crystal & system & method & remark & harmonic wavenumber (intensity-weighted mean) [cm-1] & harmonic wavenumber with D in place of H [cm-1] \\
\hline
(101) surface of α-cristobalite SiO2 with 4.9 Q³ silanols/nm² & band of the rock of CH3 bonded to N (the 2nd highest in wavenumber of 3 such; 3 modes per cell) at the reacting site after the step B-O-H* + Hf(NMe2)4 → B-O-Hf(NMe2)3* + HNMe2 (earlier: BCl3 binds at O-H and loses Cl as HCl, then H2O replaces the grafted group's Cl with OH, releasing HCl (twice)), lateral cell size 1.6 nm² & r²SCAN+rVV10 & such values missed their lab check in r2SCAN+rVV10; the product may have lower forms & 1151 & 926 \\